Simulation summary

Si-I, Mg on a lattice site (Mg$_{Si}$), charge -1, spin 1/2, about C3v symmetry, nucleus: Si with 4 Si at 2.35 to 2.36 Å, 3.65 Å from the atom with the most spin, mean of 3 alike by DD-PBE0 on HSE06 geometries → Voronoi spin population of the atom 0.035 electrons